isolated Ta atom on defective free-standing ML 1H-WSe2 (one V_Se, upper Se sublayer) / RPBE on r²SCAN+rVV10 geometries (remark: the same calculation in r2SCAN+rVV10 missed its lab check) / maximum binding energy over all sites, relative to the free atom (positive = bound): 5.09 eV / transition-state energy for penetration relative to the free atom: -0.84 eV / ΔE at the most stable site, relative to an adatom on the defect-free sheet: -3.90 eV / ΔETS for passing through the sheet (ref. adatom on pristine sheet): 0.35 eV
single Sn atom on free-standing monolayer 1H-MoS2 with a V_MoS6 vacancy complex (one Mo and its six S neighbours missing) / r²SCAN+rVV10 (remark: this method missed its lab check; the empty opening is metastable) / maximum binding energy over all sites, relative to the free atom (positive = bound): 7.54 eV / formation energy at the most stable site, referenced to bulk Sn: -4.15 eV / ΔE at the most stable site, relative to an adatom on the defect-free sheet: -6.35 eV
single Ir atom on freestanding GaSe monolayer with one Se vacancy in the top Se layer / r²SCAN+rVV10 (remark: this method missed its lab check) / maximum binding energy over all sites, relative to the free atom (positive = bound): 7.87 eV / transition-state energy for penetration relative to the free atom: -1.81 eV / formation energy at the most stable site, referenced to bulk Ir: -0.29 eV / saddle-point energy for Ir permeation through the sheet, relative to bulk Ir: 5.78 eV / ΔE at the most stable site, relative to an adatom on the defect-free sheet: -6.30 eV / ΔETS for passing through the sheet (ref. adatom on pristine sheet): -0.24 eV
one Ru atom on free-standing graphene with a four-atom hole (one C and its three neighbours) / RPBE on r²SCAN+rVV10 geometries (remark: the same calculation in r2SCAN+rVV10 missed its lab check) / maximum binding energy over all sites, relative to the free atom (positive = bound): 4.34 eV / ΔE at the most stable site, relative to an adatom on the defect-free sheet: -3.42 eV
one Pt atom on a free-standing graphene membrane with a F-terminated nanopore made by removing one six-membered ring, with 6 rim atoms bearing one F each / RPBE on r²SCAN+rVV10 geometries (remark: the same calculation in r2SCAN+rVV10 missed its lab check; a lower state that displaces an atom of the sheet isn't counted) / maximum binding energy over all sites, relative to the free atom (positive = bound): 1.51 eV / ΔE at the most stable site, relative to an adatom on the defect-free sheet: -0.42 eV
single Sn atom on free-standing monolayer 1H-WSe2 with a V_WSe6 vacancy complex (one W and its six Se neighbours missing) / RPBE on r²SCAN+rVV10 geometries (remark: the same calculation in r2SCAN+rVV10 missed its lab check; the empty opening is metastable) / maximum binding energy over all sites, relative to the free atom (positive = bound): 6.08 eV / ΔE at the most stable site, relative to an adatom on the defect-free sheet: -5.62 eV
Cu in Fm-3m, No. 225, Mo_Cu–Cl_Cu defect pair, 108-site cell, d_pair = 2.44 Å, site-to-site distance 2.53 Å, 4 host neighbors in common / DFT (r2SCAN) (remark: this method missed its lab check on indium's pairs in Cu and Ag) / E_bind (> 0 attractive, < 0 repulsive): 0.077 eV
single Ni atom on freestanding 1T-SnS2 monolayer with two S vacancies at nearest sites on opposite faces / r²SCAN+rVV10 (remark: this method missed its lab check) / maximum binding energy over all sites, relative to the free atom (positive = bound): 4.94 eV / transition-state energy for penetration relative to the free atom: -3.28 eV / formation energy at the most stable site, referenced to bulk Ni: -0.10 eV / saddle-point energy for Ni permeation through the sheet, relative to bulk Ni: 1.57 eV / ΔE at the most stable site, relative to an adatom on the defect-free sheet: -0.58 eV / ΔETS for passing through the sheet (ref. adatom on pristine sheet): 1.09 eV